At the r²SCAN, from the optical spectrum level, CuAl2 [Immm, No. 71] shows a free-carrier plasma energy of 9.93 eV.
At the r2SCAN level, Ag3B5O9 [P-6m2, No. 187] shows a computed bandgap of 0.50 eV.
At the AMSET without the carriers' screening of phonons (r²SCAN's bands fitted to HSE06's, with spin-orbit coupling) level, Ag2PdO3 [R32] (temperature: 900, bands: hse06, carriers: electrons, doping: 19) shows a thermoelectric power from AMSET for 10¹⁹ electrons/cm³ at 900 K of -564 uV/K, a peak n-type thermoelectric power factor S²σ at 900 K from AMSET of 33.4 μW/(cm K²), a maximum n-type power factor along the best axis at 900 K (AMSET) of 45.8 μW/(cm K²), an n-type power factor anisotropy at 900 K (AMSET, best-axis peak over worst-axis value at the same doping) of 5.3 and a maximum n-type thermoelectric figure of merit at 900 K for an assumed κL of 1.70.
At the r2SCAN level, ordered TaW0.5Mo0.5N [P4mm, No. 99] shows a computed bandgap of 0.00 eV.
At the r²SCAN, on the structure from HSE06, of the electrons alone, at long wavelengths level, LaN [F-43m] shows a n (r²SCAN) of 2.718 and a r²SCAN-calculated refractive index anisotropy Δn of 0.000.
At the perturbation theory (r²SCAN) level, ordered Mg0.5Cd0.5Sb2 [F222, No. 22] (temperature: 300, bands: hse06, carriers: holes, doping: 19) shows an ε∞ (AMSET input) of 15.6.
At the Meep, on r²SCAN level, ordered Be2Ge0.5Si0.5 [Cmmm, No. 65] (gap: HSE06, wavelength: 365, period: 100, width: 30, height: 150) shows a polarization extinction ratio (PER) of the wire grid at 365 nm of 44.5 dB and a wire grid polarizer transmission (365 nm) of 63 %.
At the r²SCAN+rVV10 level, MnAlSi [I4mm] shows a density ρ of 5.15 g/cm3, an E_compound − E_competing phases of 30 meV/atom and an energy of cohesion of 4.32 eV per atom.
At the r²SCAN+rVV10 level, the (0001) face of GaS [R-3m, No. 166] shows a surface energy per unit area of 0.13 J m⁻².
At the r2SCAN level, D03 Cu3Sn shows a magnetic moment per atom of 0.00 Bohr magnetons per atom.
According to HSEsol, CsHgScSe3 [P3m1, No. 156] (remark: without LO-TO splitting) has a highest-frequency Γ mode without LO–TO splitting of 271 cm^-1.
At the PBEsol level, CrRu3B8 [Pmm2, No. 25] shows a density ρ of 7.12 g/cm3, an E_compound − E_competing phases of 22 meV/atom and a DOS at EF of 0.26 per eV per atom.